Crystal & Symmetry & System & Theory & Remark & Result \\
\hline
gaseous ReO3 & - & name: rhenium trioxide & ωB97X-D3(BJ) & - & harmonic wavenumber (mode 1 of 6 in ascending order) 175 cm-1; harmonic wavenumber (mode 2 of 6 in ascending order) 328 cm-1; harmonic wavenumber (mode 3 of 6 in ascending order) 330 cm-1; harmonic wavenumber (mode 4 of 6 in ascending order) 1032 cm-1; harmonic wavenumber (mode 5 of 6 in ascending order) 1033 cm-1; harmonic wavenumber (mode 6 of 6 in ascending order) 1087 cm-1 \\
HfZrO4 & Pc & F_i defect, ordered phase of the alloy, lowest-energy point on the hopping path & DFT-r2SCAN & a rival form or path lies close; not checked against measurements & lowest principal value of the elastic dipole (positive if it expands the crystal) (charge -1, Fermi level at the valence band top) 2.3 eV; middle principal value of the elastic dipole (positive if it expands the crystal) (charge -1, Fermi level at the valence band top) 7.4 eV; highest principal value of the elastic dipole (positive if it expands the crystal) (charge -1, Fermi level at the valence band top) 14.6 eV \\
amorphous HfO2 with 6.7×10¹⁴ OH/cm² & - & reaction O-H* + MoCl5 → O-MoCl4* + HCl at a full inhibitor layer of ethanol (bound by EtOH + OH* → C2H5O* + H2O; 5.9 per nm²), less one molecule per cell,, 10 Pa gas pressure, 1.19 nm² cell & transition-state theory on optB88-vdW//r²SCAN+rVV10 & not checked against measurements; from a constrained structure, not a true saddle; its electronic state is in doubt; one patch of a glass that a learned potential made; the separated products may be too high; with estimated vibrations & log10 of the net rate per site in s⁻¹, ignoring competing reactions (250 °C) 0.2; log10 of the net rate per site in s⁻¹, ignoring competing reactions (400 °C) 0.4; log10 of the net rate per site in s⁻¹, ignoring competing reactions (550 °C) 0.3 \\
SiCl3F* → SiCl3* + F* on the Si-terminated TaSi2(10-12) surface & - & - & r²SCAN+rVV10//rev-vdW-DF2 & not checked against measurements & reaction energy (each species adsorbed separately) -0.35 eV \\
SiC & P63mc & cleavage fracture on (10-11) planes, 4H polytype, cleaved between atomic layers 0.48 Å apart, giving one Si-terminated and one C-terminated surface & DFT-r2SCAN & may depend on the slab's thickness & largest atomic magnetic moment (rigidly separated, far apart) 0.89 μB \\
a-TiO2(101) (a = anatase), initially bare, with 2.6 O per nm² each replaced by 2 Cl & - & reaction O(surface) + Cl2(g) → 2 Cl(surface) + 1/2 O2(g), lateral cell area of 1.16 nm² & rev-vdW-DF2//r²SCAN+rVV10 & not checked against measurements & mean reaction energy (from zero up to this coverage) -0.20 eV \\
amorphous 3:1:2 indium-gallium-zinc oxide & - & O atom (bonded to 2 Ga and 1 Zn; 2.56 Å from the defect) at an O vacancy holding two H (charge 0; as two H on metals; the missing O was bonded to 2 In and 1 Ga; nearest metals In at 1.8 Å, Ga at 2.1 Å, In at 2.4 Å, Ga at 3.1 Å and Zn at 3.4 Å) & LAK on r²SCAN geometries & such values missed their lab check; a learned potential made the glass; includes a lasting rearrangement of the glass & quadrupole coupling C_Q of ¹⁷O 5.28 MHz \\
near-interface N vacancy in Al2O3/Al0.25Ga0.75N(0001) & - & 4.0 Å into the Al0.25Ga0.75N from interface 1, the Ga face, (0001), of Al0.25Ga0.75N against Al2O3, total charge +2, reaction: H in the N vacancy → the vacancy + H on a nearby anion & DFT-r2SCAN & one path at one site in one model; not checked against measurements & forward barrier 2.28 eV \\
amorphous InGaZnO4 of low density (5.24 g/cm³) & - & - & DFT-HSE06 & a learned potential made the glass; not checked against measurements & mean electron effective mass 0.299 m_e \\
pseudomorphic Co overlayer on bare TiN(111)-Ti & - & - & r²SCAN+rVV10 & - & biaxial misfit strain (positive if stretched) (against its own hcp (0001)) 21.2 % \\
non-crystalline In-Sn oxide with In and Sn in a 5:1 molar ratio & - & - & DD-PBE0 & a learned potential made the glass; not checked against measurements & electronic dielectric constant 4.13 \\
wurtzite AlN with Sc on 25% of the cation sites & - & (0001) film at -1% biaxial strain, one quasi-random Al36Sc12N48 cell, single domain & r²SCAN+rVV10 & - & clamped-ion piezoelectric constant e33 -0.56 C/m²; internal-strain part of the piezoelectric constant e33 2.51 C/m²; clamped-ion elastic constant C33 405 GPa \\
amorphous 4:2:3 indium-gallium-zinc oxide & - & Ga atom (with a share of the trapped electrons; neighbours O at 1.85, 1.96 and 1.98 Å; nearest metal Zn at 2.46 Å; 2.91 Å from the defect) at an O vacancy holding one H (charge -1; as H on metal; the missing O was bonded to 2 In and 1 Ga; nearest metals In at 1.9 Å, In at 2.1 Å, Ga at 2.9 Å, In at 3.1 Å and Ga at 3.2 Å) & HSE06 on r²SCAN geometries & such values missed their lab check; a learned potential made the glass; it may ionize in a larger cell; metals trap two of the electrons, and in HSE06 such forms are almost never as stable as charge +1; includes a lasting rearrangement of the glass & quadrupole coupling C_Q of ⁷¹Ga 29.2 MHz; field-gradient asymmetry η 0.64 \\
free-standing (011) slab of polar orthorhombic (Pca21) ZrO2 with 6 cation layers & - & c-axis polarization, per 38 Å² cell: 1 extra OH⁻ on the positive side, 1 extra H⁺ on the negative side & LDA on r²SCAN+rVV10 geometries & not checked against measurements & surface energy (mean of both faces, relative to the crystal and free H2O at 0 K) 1.21 J/m2; energy relative to the bulk monoclinic (P21/c) phase and free H2O at 0 K 517.7 meV per cation; energy of the crystal that it was cut from relative to the bulk monoclinic (P21/c) phase 40.1 meV per cation \\
bare Rh(111) & - & S atom (bonded to C, and to Rh of the surface) of intact adsorbed COS, coverage 1.01 per nm² & PBEsol ΔSCF on r²SCAN+rVV10 geometries & not checked against measurements; at best metastable, as a reacted form is lower & core-level S 2p3/2 binding-energy shift (relative to S bonded to C in gaseous COS, after adding the adsorbate-free surface's work function) -1.99 eV \\
organosilicate glass (SiCOH) with CH2 as a quarter of its bridges (modelled as Si32C16O48H32) & - & reaction Si-O + HCl → Si-Cl + H-O of one molecule with one Si-O bond, at one 1.62 Å bond picked as typical, with the attacked Si bonded to 3 O and 1 C, and the leaving O to 2 Si at an angle of 142° to the bond & r²SCAN on r²SCAN+rVV10 geometries & the same calculation in r2SCAN+rVV10 missed its lab check on reaction energies; the glass is a bond-switching model; the attacked bond doesn't fully break & reaction energy (from the free gas and the empty glass, negative if favourable) 1.73 eV \\